With transition-state theory on HSE06-D3(BJ)//r²SCAN+rVV10, we obtain for the reaction O-[C3H9Si]* + Hf(OtBu)4 → O-Hf(OtBu)3* + [C3H9Si]OtBu (Hf(OtBu)4 = tetrakis(tert-butoxo)hafnium) at a full inhibitor layer of (dimethylamino)trimethylsilane (bound by SiMe3(NMe2) + H* → SiC3H9* + C2H7N; 2.8 per nm²) on amorphous SiO2 with 4.1×10¹⁴ OH/cm² (1.45 nm² periodic slab, gas held at 10 Pa) (remark: not checked against measurements; one patch of a glass that a learned potential made; the slab has a lower form; with estimated vibrations) a log10(net TOF / s⁻¹) at 150 °C, without competing reactions of -34.7, a log10(net TOF / s⁻¹) at 250 °C, without competing reactions of -29.7 and a log10(net TOF / s⁻¹) at 350 °C, without competing reactions of -26.2.